DFT results

r2SCAN+rVV10 run on hydroxylated monoclinic HfO₂ (1̄11) facet with 2.3 terminal OH and 2.3 μ-OH groups per nm², S atom (bonded to 3 O and C) of intact adsorbed MeSO3H, coverage 0.76 per nm² (remark: at best metastable, as a reacted form is lower) finished: shortest S-O bond distance = 1.45 Å, max. S-O bond distance = 1.56 Å, bonded S–C distance = 1.75 Å, z coordinate relative to the highest non-hydrogen atom of the slab without adsorbate = 1.2 Å